DFT results

r²SCAN predicts that PaRuAsH (P4/nmm) has a nearest neighbours (Pa–H) of 2.38 Å and a nearest neighbours (Ru–As) of 2.52 Å.
r2SCAN+rVV10 predicts that Na2BaCeSe4 (P2/m) has a nearest neighbours (Ce–Se) of 2.81 Å, a nearest neighbours (Na–Se) of 2.97 Å and a nearest neighbours (Ba–Se) of 3.17 Å.
r2SCAN+rVV10 gives KLi2AsBr6 (R-3) a nearest neighbours (As–Br) of 2.65 Å, a nearest neighbours (Li–Br) of 2.67 Å and a nearest neighbours (K–Br) of 3.25 Å.
r²SCAN gives Rb2NaPuO4 (P2/m) a nearest neighbours (Pu–O) of 1.97 Å, a nearest neighbours (Na–O) of 2.42 Å and a nearest neighbours (Rb–O) of 2.77 Å.
r2SCAN+rVV10 gives Cs2Rb3Cl5 (C2/m) a nearest neighbours (Rb–Cl) of 3.10 Å and a nearest neighbours (Cs–Cl) of 3.50 Å.
r2SCAN+rVV10 predicts that Au2SnTe3 (P-3m1) has a nearest neighbours (Au–Te) of 2.79 Å and a nearest neighbours (Au–Sn) of 2.91 Å.
r2SCAN+rVV10 predicts that CsTaSe3 (P6_3mc) has a nearest neighbours (Ta–Se) of 2.45 Å and a nearest neighbours (Cs–Se) of 3.77 Å.
r²SCAN gives YPaGe2O8 (I-4m2) a nearest neighbours (Ge–O) of 1.75 Å, a nearest neighbours (Pa–O) of 2.24 Å and a nearest neighbours (Y–O) of 2.27 Å.
r²SCAN predicts that La3Cu2Ag4 (C2/m) has a nearest neighbours (Cu–Ag) of 2.62 Å, a nearest neighbours (La–Ag) of 3.21 Å and a nearest neighbours (La–Cu) of 3.22 Å.
r2SCAN+U+rVV10 predicts that KNa2MnBr6 (P1) has a nearest neighbours (Mn–Br) of 2.50 Å, a nearest neighbours (Na–Br) of 2.79 Å and a nearest neighbours (K–Br) of 3.08 Å.
r²SCAN gives La2CuHfS5 (Cmc21) a nearest neighbours (Cu–S) of 2.26 Å, a nearest neighbours (Hf–S) of 2.45 Å and a nearest neighbours (La–S) of 2.87 Å.
r²SCAN gives CoNi2Ir (Cm) a nearest neighbours (Co–Ni) of 2.49 Å, a nearest neighbours (Ni–Ni) of 2.50 Å and a nearest neighbours (Ni–Ir) of 2.55 Å.
r²SCAN gives Au2GeBi (R3m) a nearest neighbours (Au–Ge) of 2.66 Å and a nearest neighbours (Au–Bi) of 2.99 Å.
r²SCAN predicts that CrAu3 (P63/mmc) has a nearest neighbours (Au–Au) of 2.85 Å and a nearest neighbours (Cr–Au) of 2.88 Å.
r2SCAN+rVV10 predicts that LaYI5 (P2_1/m) has a nearest neighbours (Y–I) of 3.09 Å and a nearest neighbours (La–I) of 3.24 Å.
r²SCAN gives AlPO4 (Ima2) a nearest neighbours (P–O) of 1.52 Å and a nearest neighbours (Al–O) of 1.72 Å.
r²SCAN predicts that Ca4PdGe (C2/c) has a nearest neighbours (Ca–Pd) of 2.92 Å and a nearest neighbours (Ca–Ge) of 3.04 Å.
r²SCAN gives Li7OF5 (Cmcm) a nearest neighbours (Li–O) of 1.86 Å and a nearest neighbours (Li–F) of 1.87 Å.
r2SCAN+rVV10 gives C6H20N2S6 (P2/c) a nearest neighbours (H–N) of 1.07 Å, a nearest neighbours (C–H) of 1.09 Å and a nearest neighbours (S–S) of 2.04 Å.
r²SCAN gives Pd6Cu5Bi (Cmmm) a nearest neighbours (Pd–Cu) of 2.58 Å and a nearest neighbours (Pd–Bi) of 2.75 Å.
r2SCAN+rVV10 gives NaAgBr4 (P21/c) a nearest neighbours (Ag–Br) of 2.47 Å and a nearest neighbours (Na–Br) of 2.89 Å.
r2SCAN+rVV10 predicts that Zn(H2SO4)2(HSO4)2 (P2_1/c) has a nearest neighbours (H–O) of 1.00 Å, a nearest neighbours (S–O) of 1.44 Å and a nearest neighbours (Zn–O) of 2.04 Å.
r²SCAN predicts that Na2Nb4O11 (R-3c) has a nearest neighbours (Nb–O) of 1.96 Å and a nearest neighbours (Na–O) of 2.45 Å.
r²SCAN predicts that Nb5In (Cmmm) has a nearest neighbours (Nb–Nb) of 2.81 Å and a nearest neighbours (Nb–In) of 2.91 Å.
r²SCAN gives CaSc2MgZn4 (R-3m) a nearest neighbours (Mg–Zn) of 2.81 Å, a nearest neighbours (Sc–Zn) of 2.85 Å and a nearest neighbours (Ca–Zn) of 2.97 Å.
r²SCAN gives KAsO3 (P2_12_12_1) a nearest neighbours (As–O) of 1.64 Å and a nearest neighbours (K–O) of 2.72 Å.
r²SCAN predicts that Nb2Pd9Ga (P4/mmm) has a nearest neighbours (Nb–Pd) of 2.72 Å, a nearest neighbours (Pd–Ga) of 2.77 Å and a nearest neighbours (Pd–Pd) of 2.77 Å.
r2SCAN+U gives CuV3(PO4)4 (Pm) a nearest neighbours (P–O) of 1.50 Å, a nearest neighbours (Cu–O) of 1.86 Å and a nearest neighbours (V–O) of 1.89 Å.
r2SCAN+U predicts that Ag2CuF4 (Cmmm) has a nearest neighbours (Cu–F) of 1.93 Å and a nearest neighbours (Ag–F) of 2.38 Å.
r²SCAN predicts that TlInAs2O7 (P-1) has a nearest neighbours (As–O) of 1.66 Å, a nearest neighbours (In–O) of 2.10 Å and a nearest neighbours (Tl–O) of 2.75 Å.
r²SCAN predicts that YPt4GaAl2 (R-3m) has a nearest neighbours (Pt–Al) of 2.51 Å, a nearest neighbours (Pt–Ga) of 2.51 Å and a nearest neighbours (Y–Pt) of 3.05 Å.
r2SCAN+rVV10 gives K2ScCl5 (Pnma) a nearest neighbours (Sc–Cl) of 2.39 Å and a nearest neighbours (K–Cl) of 3.05 Å.